DFT results

Task: estimate the PBE result for BaMgS2 (R-3m).
Answer: ε(0) 18.2

Q: What does PBEsol give for InAlO3 (R3m) (-3% biaxial strain in the (11-20) plane)?
A: The ε(0) is 9.9.

Q: What does PBEsol give for As2B5P3 (R3m) (-1.5% uniaxial strain along [0001])?
A: The ε(0) is 9.7.

Task: estimate the LDA result for cubic BaZrO3 (Pm-3m) (+0.8% uniaxial strain along [111]).
Answer: ε(0) 56.2
Experiment gives unstrained BaZrO3 (cubic perovskite, Pm-3m) a static permittivity of 43.